DFT results

A vacancy of Zr next to interstitial H in HfZrO4 (Pc) (polar orthorhombic phase, Hf and Zr in alternate (001) planes, charge -1, atom: O with 1 H at 0.98 Å and 2 Hf at 2.09 to 2.15 Å, 1.0 Å from the defect) was studied in HSE06 ΔSCF on r²SCAN geometries (remark: such values missed their lab check), where its core-level O 1s binding-energy shift (relative to the same site in the perfect crystal) equals 1.33 eV and its core-level O 1s binding-energy shift (relative to the mean over O's sites in the perfect crystal) equals 1.09 eV.
Within HSE06 (partly with r²SCAN force constants) + T-matrix and Boltzmann transport, a vacancy on the In sublattice of ZB indium arsenide (charge -3, no free-carrier scattering, 1e20 defects/cm³) (remark: the same calculation in r2SCAN missed its lab check on dopants that give free carriers; the defect's scattering is probably a little low; from a small supercell, whose images affect the defect strongly; a lower structure may have been missed; this charge state may not be the stable one) is found to have a mean phonon-defect scattering rate (0.5 THz) of 0.63 ns⁻¹, a mean phonon-defect scattering rate (1 THz) of 21 ns⁻¹, a mean phonon-defect scattering rate (1.5 THz) of 77 ns⁻¹ and a mean phonon-defect scattering rate (2 THz) of 100 ns⁻¹.
defect pyrochlore SrCeO3 (stress-free) was studied in HSE06 on r²SCAN+rVV10 geometries (remark: not checked against measurements; the defect-pyrochlore cell is probably only metastable; the defect-pyrochlore cell is partly reconstructed; the defect-pyrochlore cell's phonons weren't tested), where its energy relative to the perovskite phase equals 362.0 meV per formula unit.
B on C's site next to O on C's site in 4H-SiC (P63mc) (4H polytype, charge -1, C1 symmetry) was studied in RPBE at r²SCAN's lattice, where its mean distance from O to 2 Si neighbours (for the defect's O) equals 1.683 Å and its mean distance from B to 4 Si neighbours (for the defect's B) equals 1.952 Å.
Within B2GP-PLYP-D3(BJ)//ωB97X-D3(BJ), gaseous SnF4(NCMe) (name: (acetonitrile)tetrafluorotin) (remark: not checked against measurements; an electronic state is unsure) is found to have a vertical ionization energy of 13.77 eV.
GaN (space group P63mc) with 1.39% O occupancy of the N sites (6.1×10²⁰ O atoms per cm³) (periodic array of neutral dopants, at the undoped r2SCAN lattice, no spin-orbit coupling) was studied in TASK on r²SCAN geometries (remark: the same calculation in HSE06 missed its lab check), where its Fermi level above the valence band edge equals 3.830 eV, its rise of the absorption edge equals 0.975 eV, its optical effective mass of the electrons equals 0.368 m_e and its unscreened plasma energy equals 1.51 eV.
B at an interstitial site in the Σ9(114)[1-10] symmetric tilt grain boundary of bcc W (one B atom per 0.21 nm² of boundary, pulled along its normal at 0 K with the lateral lattice held, 34-site bicrystal 4.5 Å across at its narrowest with boundaries 13 Å apart) was studied in DFT (r2SCAN) (remark: not checked against measurements; usually a few % past an instability), where its ideal tensile strength (the highest normal stress) equals 45.7 GPa.
Within DFT-PBEsol, C_i at the ⟨100⟩ edge dislocation in molybdenum (Mo) (Im-3m, no. 229) (Burgers vector ⟨100⟩, line along ⟨011⟩, glide plane (011), one defect per 8.9 Å of line) is found to have a distance from C to its nearest atom (in the bulk) of 1.95 Å and a Löwdin charge of C (in the bulk) of -0.70 e.
the clean Ru(0001) surface after uptake of 5.3 H atoms/nm² (0.76 nm² cell) was studied in rev-vdW-DF2//r²SCAN+rVV10 (remark: r2SCAN+rVV10 missed its lab check on level shifts), where its work function equals 5.26 eV and its change in work function from the unmodified surface equals 0.02 eV.
an N dangling bond (back-bonded to two Ga and one Al) near the Al2O3/Al0.25Ga0.75N(0001) interface (1.1 Å into the Al0.25Ga0.75N from interface 2, the N face, (000-1), of Al0.25Ga0.75N against Al2O3, total charge 0, reaction: N• + H2 → N-H + H) was studied in HISS (remark: one path at one site in one model; the start was held apart, and is no minimum; not checked against measurements), where its energy of the initial state relative to the neutral dangling bond alone and H2 in the gas equals 0.78 eV.
Within hybrid DFT (HSE06), wurtzite GaN co-doped with Sr (12.5% of cation sites) and Zr (12.5% of cation sites) (stress-free, one quasi-random Ga36Sr6Zr6N48 cell) (remark: not checked against measurements) is found to have a static permittivity perpendicular to c (at fixed strain) of 11.44 and a static permittivity along c (at fixed strain) of 13.14.
Within r²SCAN-D4/SMD//B3LYP-D4, the oxidation of the Ge–H bond in the SiGe cluster model Ge(SiH3)(OH)2–H by HO2⁻ in water (3 further explicit waters, etchant at 1 mol/L, one-step oxidation) (remark: this method missed its lab check; ωB97M-V's barriers for Ge and SiGe are far above those from measured etch rates) is found to have a Gibbs energy barrier at 25 °C (largest rise from the reactants or any minimum reached first) of 51.9 kJ/mol and a log10 of the Eyring rate per bond in s⁻¹ (25 °C, 1 mol/L of etchant) of 3.7.